Q: What does r2SCAN give for the 119Sn Mössbauer effect in SnRhRuMg (F-43m)?
A: The δIS (Sn, rel. to CaSnO₃ or SnO₂) is 1.21 mm/s and the ΔEQ(Sn) is 0.00 mm/s.